Calculated properties

When Fr2RbNiF6 (francium rubidium nickel fluoride) (I4/mmm) is calculated with hybrid DFT (HSE06), the maximum magnitude of the atomic-sphere moment μ(Ni) is 0.85 Bohr magnetons.